DFT results

InGaZnO4 (R3m) with Sc on 6.25% of the Zn sites (7.7×10²⁰ cm⁻³), crystal with Ga and Zn in separate layers, periodic array of neutral dopants, at the undoped r2SCAN lattice, no spin-orbit coupling / TASK on r2SCAN geometries (remark: not checked against measurements) / calculated undoped band-gap energy Eg0 2.672 eV
Mg-doped GaAlAs2 (P-4m2, 6.25% of Al sites substituted, 6.8×10²⁰ cm⁻³), ordered alloy, neutral dopants in a periodic supercell, undoped r2SCAN lattice parameters, without SOC / LAK on r2SCAN geometries (remark: not checked against measurements) / calculated undoped band-gap energy Eg0 1.811 eV
Se-substituted GaP (F-43m, P-site dopant fraction 6.25%, dopant concentration 1.5×10²¹ cm⁻³), periodically doped with neutral impurities, r2SCAN cell parameters from before doping, excluding SOC / TASK on r2SCAN geometries (remark: not checked against measurements) / calculated undoped band-gap energy Eg0 2.369 eV
hexagonal WSe2 (2H, P63/mmc) with 12.5% Re occupancy of the W site (2.0×10²¹ Re atoms/cm³), bulk layered crystal, periodic neutral dopants, undoped r2SCAN+rVV10 lattice, site symmetry mm2, no SOC / HSE06 on r2SCAN+rVV10 geometries (remark: not checked against measurements) / calculated undoped band-gap energy Eg0 1.496 eV